Calculated properties

formula	system	method	remark	result
rearranged form of amorphous SiO2 with OH	recoil ejection of O from the surface, O sitting 1.59 Å below the top atom, 2-fold coordinated to substrate Si, one run after a 12.58 eV kick straight out along the normal, lateral cell area 1.45 nm², 0 K	r²SCAN molecular dynamics	a learned potential made the glass	oxygen height increase Δh at 56.79 fs 3.55 angstrom; oxygen height increase Δh at 68.79 fs 4.03 angstrom; oxygen height increase Δh at 82.29 fs 4.56 angstrom; oxygen height increase Δh at 94.29 fs 5.02 angstrom
rearranged form of bare monoclinic HfO2(001)	recoil ejection of O from the surface, 10.43 eV O recoil perpendicular to and away from the surface, outermost site, 2 O–Hf surface bonds, cell area 1.06 nm², 0 K, one run	r²SCAN molecular dynamics	-	oxygen height increase Δh at 4.94 fs 0.54 angstrom; oxygen height increase Δh at 10.77 fs 1.07 angstrom; oxygen height increase Δh at 17.06 fs 1.50 angstrom; oxygen height increase Δh at 26.51 fs 2.03 angstrom; oxygen height increase Δh at 38.19 fs 2.55 angstrom; oxygen height increase Δh at 52.41 fs 3.06 angstrom
bare MgO(100)	recoil ejection of O from the surface, kick along the outward normal to the O atom, which has 5 O-Mg bonds to the surface and is outermost, 1.41 nm² cell at 0 K, one trajectory after a recoil of 11.16 eV	r²SCAN molecular dynamics	-	oxygen height increase Δh at 49.08 fs 3.55 angstrom; oxygen height increase Δh at 60.08 fs 4.00 angstrom
initially bare TiN(100), then modified (N replaced by O: 2.8 per nm²)	recoil ejection of O from the surface, O sitting 0.14 Å below the top atom, 5-fold coordinated to substrate Ti, one run after a 9.485 eV kick straight out along the normal, lateral cell area 0.71 nm², 0 K	r²SCAN molecular dynamics	-	oxygen height increase Δh at 5.09 fs 0.54 angstrom; oxygen height increase Δh at 10.43 fs 1.08 angstrom; oxygen height increase Δh at 15.27 fs 1.52 angstrom; oxygen height increase Δh at 21.95 fs 2.05 angstrom; oxygen height increase Δh at 30.11 fs 2.58 angstrom; oxygen height increase Δh at 38.32 fs 3.02 angstrom